Calculated properties

With transition-state theory on rev-vdW-DF2//r2SCAN+rVV10, we obtain for the etch step (*N)2(*NH)SiF + FNO(g) → (*N)2SiF2 + *NH(NO) (FNO breaking the Si-N back bond (to *NH)) on β-Si3N4(0001) with a NH2 coverage of 6.0 nm⁻² and a NH coverage of 6.0 nm⁻² (1.50 nm^2 surface supercell) (remark: r2SCAN+rVV10 missed its lab check on barriers; a lower path may exist) a log10 of the rate of crossing the barrier in s⁻¹ (from the gas at 1 Torr, per free site, 25 °C) of -21.2, a log10 of the rate of crossing the barrier in s⁻¹ (from the gas at 1 Torr, per free site, 250 °C) of -12.1, a log10 of the rate of crossing the barrier in s⁻¹ (from the gas at 1 Torr, per free site, 600 °C) of -7.1, a log10 of the rate constant of crossing the barrier in s⁻¹ (from the adsorbed state, 25 °C) of -14.2, a log10 of the rate constant of crossing the barrier in s⁻¹ (from the adsorbed state, 250 °C) of -3.5 and a log10 of the rate constant of crossing the barrier in s⁻¹ (from the adsorbed state, 600 °C) of 2.2.
Calculations on SiF4(NH3)(g) dissociating to SiF4(g) and NH3(g) with ωB97M-V//ωB97X-D3(BJ) (remark: not checked against measurements) yield a bond dissociation energy at 0 K of 0.32 eV.
Calculations on an isolated neutral I–Lu atom pair (lowest-energy spin-unrestricted solution found) with scalar-relativistic LDA (remark: unlike r2SCAN's) yield a net number of unpaired spins (0.4 Å apart) of 2, a net number of unpaired spins (1 Å apart) of 0.00, a net number of unpaired spins (1.2 Å apart) of 2, a net number of unpaired spins (1.3 Å apart) of 2 and a net number of unpaired spins (1.6 Å apart) of 0.00.
Calculations on the first transition state in the aqueous cleavage of the Si-O bond of Si(OH)F2-OSiH3 (a cluster model of SiO2) by two HF (3 further explicit waters, etchant at 1 mol/L, its parts already together, associative path; at this point: Si-F forms) with B3LYP-D4/C-PCM yield a Si-O distance (bond to the leaving group) of 1.614 Å, a magnitude of the imaginary frequency of 171 cm-1, a Si-F distance (forming bond) of 2.240 Å and an angle between the forming bond and the bond to the leaving group of 83 degrees.
With ωB97M-V/SMD//B3LYP-D4, we obtain for the Nb–N bond-breaking step in wet etching of surface-oxidized niobium nitride by aqueous HF with H3O⁺ (NbO(OH)2-NHNbO(OH)2 cluster) (3 additional explicit water molecules, 1 M preassociated etchant, incoming ligand binds to the metal first) (remark: this method missed its lab check; the metal has fewer neighbors than in many solids, so may react far more easily than its film; the metal may hold too few waters; ωB97M-V's barriers on metals are below measured ones; forms with a further bridge, which can be much lower, were left out) a gas-phase electronic part of the Gibbs energy barrier at 25 °C of 75.0 kJ/mol, a continuum solvation part of the Gibbs energy barrier at 25 °C of -14.8 kJ/mol, a zero-point part of the Gibbs energy barrier at 25 °C of -12.5 kJ/mol, a thermal enthalpy part of the Gibbs energy barrier at 25 °C of 0.7 kJ/mol and an entropic (-TΔS) part of the Gibbs energy barrier at 25 °C of -2.1 kJ/mol.
With harmonic transition-state theory on r2SCAN+rVV10//rev-vdW-DF2, we obtain for cyclo[CH(SiCl3)CHCHCHCH]* -> cyclo[CH(SiCl2)CHCHCHCH]* + Cl* on Si-terminated NbSi2(10-12) (remark: the same calculation in rev-vdW-DF2 missed its lab check on barriers; the surface itself rearranges) a log10 of the forward rate constant in s⁻¹ (200 °C) of -0.7, a log10 of the forward rate constant in s⁻¹ (300 °C) of 1.8, a log10 of the forward rate constant in s⁻¹ (400 °C) of 3.5, a log10 of the backward rate constant in s⁻¹ (300 °C, per site at unit coverages) of -5.4 and a log10 of the reaction probability per collision from the gas (300 °C) of -4.2.
Calculations on the reaction C3H9Si* + H2 → C3H10Si + H* at a full inhibitor layer of (dimethylamino)trimethylsilane (bound by SiMe3(NMe2) + H* → SiC3H9* + C2H7N; 0.7 per nm²) on methyl-terminated amorphous SiO2 with residual OH (2.8 Si-CH3 and 1.4 OH per nm²), a model of SiOCH (1.45 nm² supercell, gas pressure 10 Pa) with transition-state theory on rev-vdW-DF2//r2SCAN+rVV10 (remark: r2SCAN+rVV10 missed its lab check on layers' densities and losses; one patch of a glass that a learned potential made; the slab may have a lower form) yield a Arrhenius activation energy of the reaction from the adsorbed state (250 °C) of 2.50 eV, a log10 of the rate constant of the reaction from the adsorbed state in s⁻¹ (250 °C) of -15.2, a log10 of the reverse rate constant in s⁻¹ (250 °C) of -2.7, a Arrhenius activation energy of desorption of the gaseous product (250 °C) of 0.34 eV, a log10 of the rate constant of desorption of the gaseous product in s⁻¹ (250 °C) of 12.4 and a log10 of the reaction probability per collision (250 °C) of -26.9.
With r2SCAN-D4//ωB97X-D3(BJ), we obtain for the gas-phase dissociation CH3CF=CH2 → CH3CCH2 + F (parent molecule: 2-fluoropropene) (remark: not checked against measurements) a bond dissociation energy at 0 K of 5.18 eV.
Calculations on the surface reaction CH3CH(ads) + O(ads) → CH3C(ads) + OH(ads) on Ru(10-15) with rev-vdW-DF2 (remark: not checked against measurements) yield a reaction energy (each species adsorbed separately) of -0.18 eV.
Calculations on N2 adsorbed on Si0.5Ge0.5(100)-(2×1), with one H on each dimer atom (coverage 0.82 per nm², intact) with r2SCAN+rVV10 (remark: not checked against measurements; one random arrangement of the alloy) yield an adsorption energy (negative if bound) of -0.12 eV.
With LC-ωPBE-D3(BJ)/SMD//B3LYP-D4, we obtain for the aqueous cleavage of the Si-O bond of Si(CH3)3-OSiH3 (a cluster model of a low-k organosilicate) by HF with H3O⁺ (3 further explicit waters, etchant at 1 mol/L, its parts already together, direct path with no adduct) (remark: this method missed its lab check) a Gibbs energy of the reactant complex relative to the separated reactants (25 °C) of 23.2 kJ/mol, a Gibbs energy of the transition state relative to the separated reactants (Si-F forms, Si-O breaks and 3 H transfers, 25 °C) of 83.8 kJ/mol and a Gibbs energy of the product complex relative to the separated reactants (25 °C) of 14.2 kJ/mol.
Calculations on Al-doped anatase TiO2 with 2 Al substituting for Ti and 1 oxygen vacancy per 8 formula units (epitaxial (001) film at a biaxial strain of -2%, most stable of the arrangements tested, P1 structure) with r2SCAN+rVV10 (remark: not checked against measurements; the anatase cell is partly reconstructed; functionals give different forms of the anatase cell) yield a mean bond length of Al of 1.823 Å, a shortest bond of Al of 1.774 Å, an effective coordination number of Al of 4.7, a largest displacement of Al from its ideal site of 0.29 Å, a mean bond length of Ti of 1.946 Å and a shortest bond of Ti of 1.791 Å.
Calculations on the Mg_i defect in Ge (q = +2) with PBEsol (remark: the host's gap nearly or wholly closes in this functional) yield an on-site force constant of Mg (in any direction) of 5.8 eV/Å².
With HSE06 on r2SCAN geometries, we obtain for an O atom (neighbours Ga at 1.91 Å (which has 4 O), In at 2.05 Å (4 O), In at 2.19 Å (5 O); 3.4 Å from the defect) at an O vacancy holding one H (charge 0; as H on metal; the missing O was bonded to 3 In and 1 Ga; nearest metals In at 1.6 Å, Ga at 2.2 Å, In at 2.3 Å, In at 3.3 Å and Ga at 3.6 Å) in amorphous In-Ga mixed oxide with a molar In-to-Ga ratio of 1:1 (remark: not checked against measurements; a learned potential made the glass; this form is never the stable one in HSE06) an isotropic ¹⁷O hyperfine coupling of -36.6 MHz, a principal ¹⁷O hyperfine value (smallest in size) of -25.1 MHz, a principal ¹⁷O hyperfine value (middle in size) of -25.5 MHz and a principal ¹⁷O hyperfine value (largest in size) of -59.3 MHz.
With HSE06, we obtain for near-interface oxygen vacancy in a-HfO2/a-InGaZnO4 (2.0 Å into the amorphous InGaZnO4 from interface 2, total charge +2, reaction: H in the O vacancy + H on a nearby anion → the vacancy + H2) (remark: one path at one site in one model; an end point may not be fully relaxed; may include a change elsewhere in the stack; a higher saddle may be missing; the path dips below its start; not checked against measurements) a forward barrier of 1.22 eV.
With PBE0-D3(BJ)/SMD//B3LYP-D4, we obtain for the aqueous cleavage of the Si-Si bond of SiH(SiH3)2-SiH3 (a cluster model of silicon) by NH3 (3 further explicit waters, etchant at 1 mol/L, direct path with no adduct) (remark: this method missed its lab check) a Gibbs energy barrier at 25 °C (largest rise from the reactants or any minimum reached first) of 147.6 kJ/mol and a log10 of the Eyring rate per bond in s⁻¹ (25 °C, 1 mol/L of etchant) of -13.1.